formula, space group, theory, remark, result
BaNd₂PtO₅, P4/mbm, HSE06 hybrid DFT, 4f levels left out, calculated least direct gap 3.95 eV; calculated band gap with spin-orbit coupling 3.64 eV; calculated least direct gap with spin-orbit coupling 3.78 eV
Na3Cd2PtO6, C2/m, r2SCAN meta-GGA, -, "sizes of spin moments (with spin-orbit coupling, Pt) 0.22 μB; net spin moment (with spin-orbit coupling) 0.74 μB per formula unit"
α-HIO₃, -, r²SCAN+rVV10, -, electron mass (along c) 1.1 m_e; electron mass (along a) 2.1 m_e; electron mass (along b) 2.3 m_e
Pd₄AuS, C2/c, r2SCAN meta-GGA, -, mean interband ε2 from 800 to 2500 nm 36